* GaP, Tc substitutional on Ga, q = -1, S = 1/2, approximately C_3v symmetry: DD-PBE0 on HSE06 geometries total spin-up minus spin-down population of the Ga atoms 0.21 electrons, total spin-up minus spin-down population of the P atoms 0.29 electrons, total spin-up minus spin-down population of the Tc atoms 0.50 electrons
* MgO in Fm-3m, Ga on Mg's site next to N on O's site, charge +1, spin 1/2, about C2v symmetry: DFT-HSE06 total spin-up minus spin-down population of the Ga atoms -0.01 electrons, total spin-up minus spin-down population of the Mg atoms 0.06 electrons, total spin-up minus spin-down population of the N atoms 0.79 electrons, total spin-up minus spin-down population of the O atoms 0.16 electrons
* wurtzite GaN, N vacancy defect neighboring Ga-site Mn (VN–MnGa), defect charge +3, total spin 2, approximate point group Cs: r2SCAN on HSE06 geometries total spin-up minus spin-down population of the Ga atoms 0.12 electrons, total spin-up minus spin-down population of the Mn atoms 3.78 electrons, total spin-up minus spin-down population of the N atoms 0.10 electrons
* β-Ga2O3 in C2/m, Li on Ga's site next to S on O's site, charge +1, spin 1/2, on the Ga site with 4 O at a mean 1.84 Å and the O site with 3 Ga at a mean 1.91 Å, about C1 symmetry: DD-PBE0 on HSE06 geometries (remark: this charge is never the stable one) total spin-up minus spin-down population of the Ga atoms 0.02 electrons, total spin-up minus spin-down population of the Li atoms 0.00 electrons, total spin-up minus spin-down population of the O atoms 0.32 electrons, total spin-up minus spin-down population of the S atoms 0.67 electrons
* ZnGaInO₄ in P2/m, Zn antisite on the Ga site neighboring Zn-site Li (ZnGa–LiZn), row-wise ordering of Ga and Zn, pseudo-C1 defect with charge q = +1 and electron spin S = 3/2: DFT-HSE06 total spin-up minus spin-down population of the Ga atoms -0.04 electrons, total spin-up minus spin-down population of the In atoms -0.01 electrons, total spin-up minus spin-down population of the Li atoms -0.01 electrons, total spin-up minus spin-down population of the O atoms 3.03 electrons, total spin-up minus spin-down population of the Zn atoms 0.03 electrons
* monoclinic ZrO₂ in P2₁/c, Zr-site Ga (GaZr), charge state 0, total spin 1/2, approximate point group C1: r2SCAN on HSE06 geometries (remark: a lower, rearranged state exists) total spin-up minus spin-down population of the Ga atoms -0.01 electrons, total spin-up minus spin-down population of the O atoms 1.04 electrons, total spin-up minus spin-down population of the Zr atoms -0.03 electrons